Computed values

When Sn substituting for Ga (next to 3 As and 1 P) in InGa3PAs3 (P1) (1 in 12) is calculated with DFT (r2SCAN) (remark: doubtful), the ΔE$_{sub}$ is 1.47 eV.